compound & space group & system & method & unit-cell edge length a [Å] & cell parameter along the c axis [Å] & doped-site bond distance d$_{avg}$, averaged over the 12 nearest neighbours [Å] & ΔV/V (per-atom volumes) [%] \\
\hline
V$_2$Ni$_9$Ga & P4/mmm, No. 123 & Hg-on-Ga substitution, substitution level 1/4 & GGA-PBEsol & 3.525 & 10.59 & 2.591 & 1.247 \\